DFT results

When an O atom (bonded to 2 In and 1 Zn; 3.11 Å from the defect) at an O vacancy holding one H (charge +1; as H on metal; the missing O was bonded to 2 In and 1 Zn; nearest metals Zn at 1.9 Å, In at 2.1 Å, In at 2.3 Å, Ga at 3.2 Å and Ga at 3.3 Å) in a-InGaZnO4 model prepared by cooling at 270 K/ps is calculated with HSE06 on r2SCAN geometries (remark: such values missed their lab check; a learned potential made the glass), the ¹⁷O quadrupole coupling C_Q (eQV_zz/h) is 6.20 MHz.